[DFT (PBE)] lead ruthenium oxide Pb2RuO4 in I4/mmm: near-Fermi-level density of states (DOS, window half-width ≈ 0.2 eV) = 0.536 states/eV per atom
[DFT (PBE)] CaCuOS in Pmmm, at 10 gigapascals (remark: doubtful): near-Fermi-level density of states (DOS, window half-width ≈ 0.2 eV) = 0.249 states/eV per atom